DFT results

At the DFT-PBEsol level, the (0 1 0) surface plane of Cs2SrZn2S4 in C2/m (4.1 Å slab) shows a γ_surf of 0.44 J/m².